potassium thallium selenide (KTlSe) (Pbcm) was studied in at 0 K, the Pockels tensor, where its maximum clamped Pockels coefficient r^S equals 0.00 pm/V, its clamped n³r/ε in the optimal direction (ε parallel to the applied field) equals 0.00 pm/V and its maximum n³r (clamped) equals 0.00 pm/V.